{"formula": "transition-state structure for N diffusing into the Ru(0001) slab", "case": "the most weakly bound atom of an adsorbed layer of 5.2 N atoms/nm² (3 per cell), with the others left on the surface, between its most stable site up to 2.15 Å deep and that 2.15 to 4.3 Å deep", "xc": "rev-vdW-DF2", "N z-coordinate relative to the top atoms of the clean slab (positive towards vacuum) [angstrom]": -2.11, "r(N–nearest Ru) [angstrom]": 1.84, "nearest-neighbor N–N distance between this atom and the rest of the layer [angstrom]": 3.55, "Bader net atomic charge Q(N) [e]": -0.94}
{"formula": "atomic N on the ferromagnetic Co(0001) surface", "case": "2.1 N atoms/nm², most stable site", "xc": "rev-vdW-DF2", "N z-coordinate relative to the top atoms of the clean slab (positive towards vacuum) [angstrom]": 1.01, "r(N–nearest Co) [angstrom]": 1.76, "Bader net atomic charge Q(N) [e]": -0.80, "change in the slab's magnetic moment [μB]": -2.0}
{"formula": "nitrogen incorporated at one Al lattice site 4.7 Å beneath the Al-terminated (001) surface of CuAl₂ (θ)", "case": "optimized geometry has N off its nominal site", "xc": "rev-vdW-DF2", "remark": "metastable, as a structure with a displaced host atom lies lower", "N z-coordinate relative to the top atoms of the clean slab (positive towards vacuum) [angstrom]": -6.10, "displacement Δr of N from its nominal lattice site [angstrom]": 1.70, "r(N–nearest Al) [angstrom]": 1.89, "Bader net atomic charge Q(N) [e]": -2.35, "Δr_max (host atoms) [angstrom]": 0.81}
{"formula": "N at a subsurface interstitial site of Pt(111)", "case": "weakest-bound N at 4.2 atoms/nm² (2/cell), most stable subsurface site at depth ≤ 2.15 Å, others still adsorbed", "xc": "rev-vdW-DF2", "N z-coordinate relative to the top atoms of the clean slab (positive towards vacuum) [angstrom]": -0.33, "r(N–nearest Pt) [angstrom]": 1.92, "nearest-neighbor N–N distance between this atom and the rest of the layer [angstrom]": 4.52, "Bader net atomic charge Q(N) [e]": -0.64}
{"formula": "atomic nitrogen on Cu(100)", "case": "most favorable site, 1.7 N atoms nm⁻²", "xc": "rev-vdW-DF2", "N z-coordinate relative to the top atoms of the clean slab (positive towards vacuum) [angstrom]": 0.52, "r(N–nearest Cu) [angstrom]": 1.91, "Bader net atomic charge Q(N) [e]": -1.04}
{"formula": "N_ad on NiSi(111) (mixed Ni/Si termination)", "case": "axes b < a < c, the most weakly bound atom of an adsorbed layer of 5.2 N atoms/nm² (4 per cell), with the others left on the surface, most stable site", "xc": "rev-vdW-DF2", "remark": "the layer reconstructs the surface, and other reconstructions may be lower", "N z-coordinate relative to the top atoms of the clean slab (positive towards vacuum) [angstrom]": 0.55, "r(N–nearest Si) [angstrom]": 1.79, "nearest-neighbor N–N distance between this atom and the rest of the layer [angstrom]": 3.07, "Bader net atomic charge Q(N) [e]": -2.11}
{"formula": "substitutional N at a lattice site 4.6 Å below the stepped Ir(211) surface", "case": "optimized geometry has N off its nominal site", "xc": "rev-vdW-DF2", "N z-coordinate relative to the top atoms of the clean slab (positive towards vacuum) [angstrom]": -5.55, "displacement Δr of N from its nominal lattice site [angstrom]": 1.01, "r(N–nearest Ir) [angstrom]": 1.98, "Bader net atomic charge Q(N) [e]": -0.68, "Δr_max (host atoms) [angstrom]": 0.07}
{"formula": "single nitrogen solute atom on a substitutional site 3.1 Å below the (100) surface of tungsten", "case": "optimized geometry has N off its nominal site", "xc": "rev-vdW-DF2", "N z-coordinate relative to the top atoms of the clean slab (positive towards vacuum) [angstrom]": -4.37, "displacement Δr of N from its nominal lattice site [angstrom]": 1.30, "r(N–nearest W) [angstrom]": 2.05, "Bader net atomic charge Q(N) [e]": -1.38, "Δr_max (host atoms) [angstrom]": 0.19}